MACE-MPA-0 (machine-learned potential) predicts that AlTaO4 (I41/a, #88) has an energy relative to the P-4m2 phase of -140.7 meV atom⁻¹.

PBEsol gives ordered Hf0.5Zr0.5Se2 (P21/c, #14) an energy relative to the P-4m2 phase of -134.8 meV atom⁻¹.

Stillinger-Weber (force field) predicts that ordered HgSe0.5Te0.5 (P3m1, #156) has an energy relative to the P-4m2 phase of 4.98 meV atom⁻¹.